DFT results

amorphous HfO2 with 6.7 OH per nm², reaction Hf(NMe2)4 → HfC8H24N4(H)* (in which the surface's O-H bond parts, with what it took from the surface in brackets; Hf(NMe2)4 = tetrakis(dimethylamido)hafnium) at a full inhibitor layer of 1,2-ethanedithiol (bound by ethanedithiol + OH* → C2H5S2* + H2O; 3.3 per nm²), 1.19 nm² cell, gas at 10 Pa / transition-state theory on optB88-vdW//r²SCAN+rVV10 (remark: not checked against measurements; one patch of a glass that a learned potential made; other bonds change too; the product can fall back, so it assumes a further step that takes 1 s; with estimated vibrations) / log10 of the net turnover frequency in s⁻¹ at 150 °C, neglecting competing reactions: -5.2 / log10 of the net turnover frequency in s⁻¹ at 250 °C, neglecting competing reactions: -8.2 / log10 of the net turnover frequency in s⁻¹ at 350 °C, neglecting competing reactions: -10.2
clean TiN(100), reaction [C4H9S]* + InMe3 → Me* + [C4H9S]InMe2 (InMe3 = trimethylindium) at a full inhibitor layer of butanethiol (bound by BuSH → C4H9S* + ½ H2; 5.6 per nm²), 10 Pa gas pressure, 1.78 nm² cell / transition-state theory on optB88-vdW//r²SCAN+rVV10 (remark: not checked against measurements; from a constrained structure, not a true saddle; in the adsorbed product the ligand only bridges to the surface; its electronic state is in doubt; other bonds change too; the constraint may raise the top; the reference layer relaxed to a lower form; with estimated vibrations) / log10 of the net turnover frequency in s⁻¹ at 150 °C, neglecting competing reactions: -21.2 / log10 of the net turnover frequency in s⁻¹ at 250 °C, neglecting competing reactions: -17.4 / log10 of the net turnover frequency in s⁻¹ at 350 °C, neglecting competing reactions: -14.8
clean W(110) surface, reaction Hf(NMe2)4 → C8H23HfN4* + H* (by C-H scission; Hf(NMe2)4 = tetrakis(dimethylamido)hafnium) at a full inhibitor layer of (dimethylamino)dimethyl(octyl)silane (bound by SiMe2(nOct)(NMe2) → SiC11H26N* + CH3*; 1.3 per nm²), less one molecule per cell,, 10 Pa gas pressure, 1.48 nm² cell / transition-state theory on r²SCAN+rVV10 (remark: not checked against measurements; with estimated vibrations) / log10 of the net turnover frequency in s⁻¹ at 150 °C, neglecting competing reactions: 1.6 / log10 of the net turnover frequency in s⁻¹ at 250 °C, neglecting competing reactions: 0.0 / log10 of the net turnover frequency in s⁻¹ at 350 °C, neglecting competing reactions: -1.1
clean Cu(100) surface, reaction Ru(tmm)(CO)3 → Ru(tmm)(CO)2* + CO* (Ru(tmm)(CO)3 = tricarbonyl(trimethylenemethane)ruthenium) at a full inhibitor layer of butanethiol (bound by BuSH → C4H9S* + ½ H2; 5.9 per nm²), less one molecule per cell,, 10 Pa gas pressure, 1.01 nm² cell / transition-state theory on r²SCAN+rVV10 (remark: not checked against measurements; a product has no bond to the surface, and might desorb; the product can fall back, so it assumes a further step that takes 1 s; the reference layer relaxed to a lower form; with estimated vibrations) / log10 of the net turnover frequency in s⁻¹ at 150 °C, neglecting competing reactions: -29.4 / log10 of the net turnover frequency in s⁻¹ at 250 °C, neglecting competing reactions: -26.3 / log10 of the net turnover frequency in s⁻¹ at 350 °C, neglecting competing reactions: -24.1